Simulation summary

[vdW-DF] Al3Ga5As7Sb [Pm]: calculated band gap = 0.44 eV
[OFR2] LaYP2 [P4/mmm]: D(E) averaged from about 0.4 eV below to about 0.4 eV above EF = 0.125 states/eV per atom
[revTPSS] Li3ClI2 [Imm2] (remark: doubtful: it includes the strain energy of another functional's geometry): ΔEf = -1.51 eV/atom
[rev-vdW-DF2] ScFe2GeC [Cmcm]: magnetic moment per atom = 0.29 Bohr magnetons per atom